r2SCAN+rVV10 run on hydroxylated monoclinic ZrO2(-111), with 2.3 terminal OH, 2.3 bridging OH and 2.3 H2O per nm², etch step *Zr + *OH + HCl(g) → *Zr-Cl + H2O(g) (HCl turning OH into H2O), supercell cross-section 1.33 nm² finished: length of the newly formed Zr–Cl bond in the product = 2.60 angstrom